DFT results

PET-OMat-S (machine-learned potential) gives a neutral Ga vacancy (site 7 of 7) in Ga7P2Sb5 (Cm, no. 8) (vs. pure elements, 42 atoms/cell) a defect formation energy of 2.44 eV.

r²SCAN gives a neutral K vacancy (6-fold site) in K4CdBr6 (R-3c, no. 167) (vs. pure elements, 44 atoms/cell) a defect formation energy of 4.99 eV.

r²SCAN gives a neutral Zn vacancy in Zn2BiSbO6 (R-3, no. 148) (vs. pure elements, 40 atoms/cell) a defect formation energy of 4.86 eV.

PBEsol gives a neutral Cu vacancy in Hf4CuGa (P4/mcc, no. 124) (vs. pure elements, 24 atoms/cell) a defect formation energy of 1.36 eV.

PBEsol predicts that a neutral Y vacancy (site 2 of 2) in YNiB4 (I4/mmm, no. 139) (vs. pure elements, 24 atoms/cell) has a defect formation energy of 5.41 eV.

r²SCAN+D3(BJ)-ATM gives a neutral H vacancy in CaCdPH (P63mc) (32-atom cell, from the pure elements) a defect formation energy of 0.80 eV.

r²SCAN+SOC gives a neutral N vacancy (site 2 of 4) in Hf3Zr5N8 (P-1, no. 2) (vs. pure elements, 32 atoms/cell) (remark: doubtful: it includes the strain energy of another functional's geometry) a defect formation energy of 3.52 eV.

LDA predicts that a neutral In vacancy (site 3 of 3) in In5GaP6 (C222, no. 21) (vs. pure elements, 24 atoms/cell) (remark: doubtful: it includes the strain energy of another functional's geometry) has a defect formation energy of 4.22 eV.